First-principles data

Calculations on Cu2 Mg9 Y1 (I4_1/amd, No. 141) with r2SCAN meta-GGA yield a mean Bader charge on yttrium atoms of 1.39 e and a mean Bader charge on copper atoms of -4.37 e.